DFT results

CrNbC2, thin film exposing the (11-20) face, approximately 7 Å thick, indexed in the unit cell of the ordered structure by revPBE (remark: doubtful) → density of states within about 0.2 eV of the Fermi level 0.835 states/eV per atom
B2 AuMg (110), thickness t = 13.8 Å by LDA → density of states within about 0.2 eV of the Fermi level 0.313 states/eV per atom
RuRh2CoAl4 (110) (space group P4mm, No. 99), thickness t = 8.3 Å by GGA-PBEsol → density of states within about 0.2 eV of the Fermi level 0.627 states/eV per atom
FeCoB (space group Ima2, No. 46) by GGA-PBE → density of states within about 0.2 eV of the Fermi level 0.640 states/eV per atom, spin polarisation near the Fermi level -18.96 %, largest spin moment on one atom 2.053 μB
L12 Ag3In (111), thickness t = 9.8 Å by PBE+D3(BJ) → density of states within about 0.2 eV of the Fermi level 0.419 states/eV per atom
ScCuSi (10-10) (space group P-62m, No. 189), thickness t = 5.5 Å by GGA-PBEsol → density of states within about 0.2 eV of the Fermi level 0.496 states/eV per atom
CoNiGeSi (space group Pmc2_1, No. 26) by GGA-PBEsol → density of states within about 0.2 eV of the Fermi level 0.362 states/eV per atom
Ni3In2Bi2 (space group C2/m, No. 12) by r²SCAN+SOC → density of states within about 0.2 eV of the Fermi level 0.515 states/eV per atom
MgLu, thin film exposing the (11-20) face, thickness: approx. 10 Å by GGA-PBE → density of states within about 0.2 eV of the Fermi level 1.368 states/eV per atom
WMoGeSi3 (010) (space group Amm2, No. 38), thickness t = 9.1 Å by SCAN → density of states within about 0.2 eV of the Fermi level 0.430 states/eV per atom
CoCuSi2 (010) (space group Pmn2_1, No. 31), thickness t = 10.4 Å by LDA → density of states within about 0.2 eV of the Fermi level 0.429 states/eV per atom
Ca2N (space group R-3m), (11-20) surface, 5.3 Å film by GGA-PBEsol → density of states within about 0.2 eV of the Fermi level 0.629 states/eV per atom
NbRuCoAl (space group P4mm), (110) surface, 4.3 Å film by GGA-PBEsol (remark: doubtful) → density of states within about 0.2 eV of the Fermi level 0.831 states/eV per atom
Li2AuGa (110) (space group F-43m, No. 216), thickness t = 4.4 Å by r²SCAN → density of states within about 0.2 eV of the Fermi level 0.235 states/eV per atom
WCoAl (space group P3_112, No. 151) by LDA → density of states within about 0.2 eV of the Fermi level 0.697 states/eV per atom
ordered PtGe0.5Si0.5 (100) (space group Pmma, No. 51), thickness t = 9.8 Å by vdW-DF-C09 → density of states within about 0.2 eV of the Fermi level 0.187 states/eV per atom